Calculated properties

We ran PBEsol ΔSCF on r2SCAN+rVV10 geometries on a C atom (bonded to 2 H and 2 C; one of 2 alike) of intact adsorbed Ru(EtCp)2 on Pd(111) (clean surface) (adsorption density 0.95 nm⁻²) (remark: not checked against measurements; partly dissociated, with a bond stretched by over 18%) and found that its core-level C 1s binding-energy shift (relative to C bonded to 2 H and 2 C in gaseous Ru(EtCp)2, after adding the adsorbate-free surface's work function) is -0.57 eV.

When gaseous In(NMe2) (name: (dimethylamido)indium) is calculated with binary-encounter-Bethe (BEB) theory on G0W0 levels//ωB97X-D3(BJ) (remark: this method missed its lab check), the maximum total electron ionization cross section σ_max is 13.8 Å².

We ran RPBE//r2SCAN+rVV10 on the reaction Zn(OiPr)* + F* → Zn vacancy + ZnF(OiPr)(g) at a top Zn atom (originally bonded to 5 F) on ZnF2(110) (1.65 nm² cell) (remark: not checked against measurements) and found that its energy change on desorption of the etch product is 1.70 eV.

When rock salt GaN with Be on 4.17% of the cation sites and Hf on 4.17% of the cation sites (stress-free, one quasi-random Ga44Be2Hf2N48 cell) is calculated with DFT-r2SCAN (remark: the same calculation in HSE06 missed its lab check), the computed electronic band gap (counting any defect levels) is 1.30 eV.